DFT results

## H interstitial in amorphous Al-Sn-Zn-O (Al:Sn:Zn = 1:2:4), 12 potential electron traps sampled, Fermi level at the conduction band bottom
DD-PBE0 results
remark: a learned potential made the glass; not checked against measurements
percentage of sites favoring the -1 charge state energetically: 83 %
percentage of sites favoring the +1 charge state energetically: 17 %